{"compound": "the gas-phase dissociative electron attachment e⁻ + Zr(MeCp)2Me → Zr(MeCp)2 + CH3⁻", "method": "r2SCAN-D4//ωB97X-D3(BJ)", "remark": "not checked against measurements", "thermodynamic energy threshold E_thr at 0 K [eV]": 2.89}
{"compound": "dipolar dissociation (DD) channel e⁻ + SiHFBrI → Br⁻ + [SiHFI]⁺ + e⁻ (gas phase)", "method": "CCSD(T)//ωB97X-D3(BJ)", "remark": "not checked against measurements", "thermodynamic energy threshold E_thr at 0 K [eV]": 8.40}
{"compound": "gas-phase dissociative ionization e⁻ + SiHMe2 → SiMe2⁺ + H + 2 e⁻", "method": "B2GP-PLYP-D3(BJ)//ωB97X-D3(BJ)", "remark": "not checked against measurements", "thermodynamic energy threshold E_thr at 0 K [eV]": 10.45}
{"compound": "gas-phase dissociative electron attachment e⁻ + NiPr2 → NiPr + iPr⁻", "system": "parent molecule: diisopropylaminyl radical", "method": "B2GP-PLYP-D3(BJ)//ωB97X-D3(BJ)", "remark": "not checked against measurements", "thermodynamic energy threshold E_thr at 0 K [eV]": 3.35}
{"compound": "electron-impact cracking of MoOBr gas to MoBr⁺ + O + 2e⁻", "method": "PBE0-D3(BJ)//ωB97X-D3(BJ)", "remark": "not checked against measurements", "thermodynamic energy threshold E_thr at 0 K [eV]": 13.98}
{"compound": "neutral loss of CH on electron ionization of gaseous C₄H₂ (products: CHCC⁺ + CH + 2 e⁻)", "system": "parent molecule: butadiyne", "method": "CCSD(T)//ωB97X-D3(BJ)", "thermodynamic energy threshold E_thr at 0 K [eV]": 17.77}
{"compound": "dissociative electron capture by MgH(NH₂) in the gas phase giving MgH + NH₂⁻", "method": "PBE0-D3(BJ)//ωB97X-D3(BJ)", "remark": "not checked against measurements", "thermodynamic energy threshold E_thr at 0 K [eV]": 2.86}
{"compound": "dipolar dissociation (DD) channel e⁻ + AsCl₂(SH) → Cl⁻ + [AsCl(SH)]⁺ + e⁻ (gas phase)", "method": "CCSD(T)//ωB97X-D3(BJ)", "remark": "not checked against measurements", "thermodynamic energy threshold E_thr at 0 K [eV]": 7.52}
{"compound": "electron-attachment-induced cleavage of vapor-phase RhCl(CO)₂ into neutral Rh(CO)₂ and the atomic chlorine anion", "method": "B2GP-PLYP-D3(BJ)//ωB97X-D3(BJ)", "remark": "not checked against measurements", "thermodynamic energy threshold E_thr at 0 K [eV]": 0.14}
{"compound": "electron-impact cracking of CHF₂CF₂CHF₂ gas to CHF₂CF₂CHF⁺ + F + 2e⁻", "system": "parent molecule: 1,1,2,2,3,3-hexafluoropropane", "method": "ωB97M-V//ωB97X-D3(BJ)", "thermodynamic energy threshold E_thr at 0 K [eV]": 14.11}
{"compound": "gas-phase dissociative electron attachment e⁻ + ReO2(OMe) → ReO2⁻ + OCH3", "method": "ωB97M-V//ωB97X-D3(BJ)", "remark": "not checked against measurements", "thermodynamic energy threshold E_thr at 0 K [eV]": 2.21}
{"compound": "the gas-phase dissociative electron attachment e⁻ + Sb(SH) → Sb⁻ + SH", "method": "r2SCAN-D4//ωB97X-D3(BJ)", "remark": "not checked against measurements", "thermodynamic energy threshold E_thr at 0 K [eV]": 1.36}
{"compound": "dissociative ionization of gaseous RhCl(PF₃) by electron impact to give RhCl + PF₃⁺ + 2 e⁻", "method": "r2SCAN-D4//ωB97X-D3(BJ)", "remark": "not checked against measurements; a ground state's spin is unsure", "thermodynamic energy threshold E_thr at 0 K [eV]": 13.17}
{"compound": "gas-phase dissociative electron attachment e⁻ + Rh(dmae)2 → Rh(dmae)⁻ + dmae", "system": "dmae: 2-dimethylaminoethoxo", "method": "B2GP-PLYP-D3(BJ)//ωB97X-D3(BJ)", "remark": "not checked against measurements; a ground state's spin is unsure", "thermodynamic energy threshold E_thr at 0 K [eV]": 4.66}
{"compound": "gas-phase ion-pair formation e⁻ + ZrCpMe3 → ZrCpMe2⁺ + CH3⁻ + e⁻", "method": "r2SCAN-D4//ωB97X-D3(BJ)", "remark": "not checked against measurements", "thermodynamic energy threshold E_thr at 0 K [eV]": 8.89}
{"compound": "gas-phase DEA reaction SnF₃(NH₂) + e⁻ → SnF₂(NH₂)⁻ + F", "method": "PBE0-D3(BJ)//ωB97X-D3(BJ)", "remark": "not checked against measurements", "thermodynamic energy threshold E_thr at 0 K [eV]": 1.38}